Simulation summary

## InLi2 [Cmcm, orthorhombic]
HSE06 results
volume per atom: 18.5 Å³ per atom

## CaMgO2 [Pmmn]
LDA results
volume per atom: 11.1 Å³ per atom

## SiTe [Cmc21, orthorhombic]
rVV10 results
volume per atom: 29.4 Å³ per atom

## AlNiMoNb [F-43m, cubic]
SOGGA11 results
volume per atom: 15.0 Å³ per atom

## Pb2MgS2Se [I4/mmm, tetragonal]
LDA results
volume per atom: 23.3 Å³ per atom

## InAu4Pd [P-1, triclinic]
BEEF-vdW results
volume per atom: 18.7 Å³ per atom

## AgPd2Lu [C2/m, monoclinic]
PBEsol results
volume per atom: 16.8 Å³ per atom

## InGa5B2N8 [R3m]
MACE-MPA-0 (machine-learned potential) results
volume per atom: 10.6 Å³ per atom

## SnGaAu2Sr [Imm2, orthorhombic]
PET-OMat-S (machine-learned potential) results
volume per atom: 23.9 Å³ per atom

## AlGa5N6 [Cmmm, orthorhombic]
MS-B86bl results
volume per atom: 9.4 Å³ per atom

## TaP [I41md], +0.8% biaxial strain in the (001) plane
HSE06 results
volume per atom: 15.7 Å³ per atom

## Ru3MoTaTi [P3m1, trigonal]
r2SCAN results
volume per atom: 15.0 Å³ per atom

## BAlAs2 [Pmm2, orthorhombic], (001) in-plane biaxial strain of +3%
LDA results
volume per atom: 18.1 Å³ per atom

## Sc2O2Se [P-3m1]
r2SCAN results
volume per atom: 14.3 Å³ per atom

## Y3Pd2Cu [P4/mmm]
HSE06 results
volume per atom: 21.5 Å³ per atom

## Zn6ZrHfY4 [C2/m, monoclinic]
r2SCAN results
volume per atom: 20.9 Å³ per atom